monoclinic MgCd2HgTe4 (magnesium cadmium mercury telluride) (No. 6)
functional: PBEsol
shortest Hg–X distance (X in the first shell): 2.819 Å
longest Hg bond length in the first coordination shell: 2.828 Å